Calculated properties

formula & system & theory & remark & result \\
\hline
amorphous In-Ga oxide (In:Ga = 1:1) & O atom (bonded to 2 In and 1 Ga; 3.08 Å from the defect) at an O vacancy holding two H (charge 0; as two H on metals; the missing O was bonded to 2 In and 2 Ga; nearest metals Ga at 2.2 Å, Ga at 2.2 Å, In at 2.3 Å, In at 2.8 Å and In at 3.4 Å) & r2SCAN & such values missed their lab check; a learned potential made the glass & quadrupole coupling C_Q of ¹⁷O 5.87 MHz; field-gradient asymmetry η 0.23 \\
amorphous In-Ga-Zn oxide (In:Ga:Zn = 3:1:1) & O atom (neighbours Zn at 1.88 Å (which has 4 O), Zn at 1.97 Å (4 O), In at 2.09 Å (5 O)), defect-free, quenched sample 6, 1 eV broadening, energy scale calibrated to ZnO's measured peak & r2SCAN with a full core hole & not checked against measurements; a learned potential made the glass & peak cross-section of the O K-edge absorption (1st of 3 peaks) 0.67 Mb; peak cross-section of the O K-edge absorption (2nd of 3 peaks) 0.89 Mb; peak cross-section of the O K-edge absorption (3rd of 3 peaks) 0.62 Mb \\
pristine Co(0001) slab & band of the symmetric Mo-F stretch of F bonded to two Co and Mo (mixed with the symmetric Co-F stretch of F bonded to two Co and Mo; one mode per cell) at the reacting site after the step MoF6 → MoF5* + F*, lateral cell size 0.8 nm² & r2SCAN+rVV10 & such values missed their lab check in r2SCAN+rVV10; the product may have lower forms & harmonic wavenumber 308 cm-1 \\
ZrO$_2$ in the polar orthorhombic Pca2_1 structure with N substituted on 1.56% and Cl on 1.56% of the anion sites & Zr$_{32}$O$_{62}$NCl cell at its equilibrium lattice parameters & PBEsol & - & mean static permittivity (at fixed strain) 26.7; static permittivity along the long axis a (at fixed strain) 23.1; static permittivity along b (at fixed strain) 28.9; static permittivity along the polar axis c (at fixed strain) 28.2 \\
cubic CaF$_2$ & migration of the Br interstitial, path: the lowest for long-range travel, charge +1 & PBEsol & not checked against measurements & migration barrier 1.10 eV; migration volume (positive if pressure raises the barrier) -4.3 Å³; slope of the migration barrier with tensile biaxial strain in the (001) plane (minimum over orientations) 29 meV/%; slope of the migration barrier with tensile biaxial strain in the (001) plane (maximum over orientations) 42 meV/%; slope of the migration barrier with tensile strain under uniaxial stress along [110] (minimum over orientations) -34 meV/%; slope of the migration barrier with tensile strain under uniaxial stress along [110] (maximum over orientations) 56 meV/% \\
m-ZrO$_2$ & interstitial N atom (N$_{\mathrm{i}}$), total magnetization (μB): 0 for q = +3, 1 for q = +2 & HISS & such values missed their lab check & emission width at 0 K (electron capture at charge +3) 0.68 eV \\
gas-phase ion-pair formation e⁻ + Sc(NMe2)3 → Sc(NMe2)2⁺ + NMe2⁻ + e⁻ & - & ωB97M-V//ωB97X-D3(BJ) & not checked against measurements & thermochemical threshold energy at 0 K 8.55 eV \\
an O vacancy near the interface of amorphous ZrO2 on amorphous Al2O3 & 0.1 Å into the amorphous Al2O3 from interface 1, at a site bonded to 2 Al + 1 Zr, Fermi level at the VBM of amorphous ZrO2, against O2 molecules & HSE06 & one site in one model; not checked against measurements & formation energy (charge +1) 2.94 eV; formation energy (charge 0) 6.42 eV; formation energy (charge -1) 11.08 eV; formation energy (charge -2) 16.28 eV \\